* TaNb2Ge6 (C222), zirconium replacing tantalum (ZrTa), 1-in-4 replacement: optPBE-vdW (remark: doubtful: it includes the strain energy of another functional's geometry) substitution energy E_sub -1.06 eV